DFT results

DFT (r2SCAN) gives Ni2PtPdCs4H12 in C2/m a mean separation ⟨d⟩ between palladium and its 6 closest neighbors of 1.847 angstrom and a mean separation ⟨d⟩ between platinum and its 6 closest neighbors of 1.779 angstrom. hybrid DFT (HSE06) gives FeIr3Ga2 in P4/mmm a calculated E_gap of 0.00 eV. hybrid DFT (HSE06) predicts that a neutral Ti vacancy (site 3 of 4) in Ti6NbZrSi8 in P2/m (32-atom cell, chemical potentials of the pure elements) (remark: doubtful: it includes the strain energy of another functional's geometry) has a ΔEf of 1.94 eV. HSE12 gives GaInSe2 in C2/m a calculated Eg^dir of 1.798 eV. hybrid DFT (HSE06) predicts that SnZn2Ag2 in P4/mbm has a calculated E_gap of 0.00 eV. r²SCAN+SOC predicts that In on the Mg site (next to 4 Au, 4 Ir and 6 Mg) in Au2IrMg3 in P4/mmm (1 in every 12 substituted) (remark: doubtful: the k-mesh, or the interpolation on it, may be too coarse) has an electronic DOS in a window of about ±0.4 eV centered on the Fermi energy of 0.280 states/eV per atom. DFT (r2SCAN) gives keatite (SiO2) a calculated largest gap near EF of 6.366 eV and a calculated HOMO-LUMO energy gap ΔEHL of 6.366 eV. Measurements on SiO2 (phase not stated) find a band gap of 8.6 eV. hybrid DFT (HSE06) gives Al2CuPt2MnTi2 in P-4m2 an electronic DOS in a window of about ±0.4 eV centered on the Fermi energy of 0.152 states/eV per atom.